BaAu₂GeSe₂S₂ (C2), electrons as charge carriers by r2SCAN + SOC (remark: The undoped crystal's own electrons and holes change the coefficient by 10 μV/K or more up to 10¹⁸ per cm³ at 900 K, and the second set's often at heavier doping and lower temperature too. Those values hang on the gap, and on giving electrons and holes the same relaxation time. r2SCAN usually makes a gap too narrow. HSE06 gives these bands a gap of 1.38 eV) -> thermopower at 300 K for a doping level of 1e+18 cm⁻³ -443 μV/K, thermopower at 300 K for a doping level of 1e+19 cm⁻³ -249 μV/K, thermopower at 300 K for a doping level of 1e+20 cm⁻³ -89 μV/K, thermopower at 300 K for a doping level of 1e+21 cm⁻³ -37 μV/K
Mg3TeSe2 (Cc), holes by HSE06 + SOC -> thermopower at 300 K for a doping level of 1e+18 cm⁻³ 575 μV/K, thermopower at 300 K for a doping level of 1e+19 cm⁻³ 380 μV/K, thermopower at 300 K for a doping level of 1e+20 cm⁻³ 204 μV/K, thermopower at 300 K for a doping level of 1e+21 cm⁻³ 70 μV/K
Ba₃Zn₆Si₄TeO₂₀ (C2/m), positive charge carriers (holes) by r2SCAN + SOC -> thermopower at 300 K for a doping level of 1e+18 cm⁻³ 670 μV/K, thermopower at 300 K for a doping level of 1e+19 cm⁻³ 472 μV/K, thermopower at 300 K for a doping level of 1e+20 cm⁻³ 275 μV/K, thermopower at 300 K for a doping level of 1e+21 cm⁻³ 86 μV/K
Ge3N4 (P31c), electrons by HSE06 + SOC -> thermopower at 300 K for a doping level of 1e+18 cm⁻³ -326 μV/K, thermopower at 300 K for a doping level of 1e+19 cm⁻³ -146 μV/K, thermopower at 300 K for a doping level of 1e+20 cm⁻³ -40 μV/K